Simulation summary

[r2SCAN+rVV10] clean (100) surface of TiN, RuO4 adsorbed, in-plane cell area 1.16 nm² (remark: the adsorbed molecule has a nearly broken bond): shortest O–Ti distance between the molecule and the surface (O in the molecule, Ti in the surface) = 1.73 Å, shortest Ru–N distance between the molecule and the surface (Ru in the molecule, N in the surface) = 1.98 Å, maximum adsorption-induced Ru–O bond stretching in the molecule = 22 %, net Bader charge of the adsorbed molecule = -2.63 e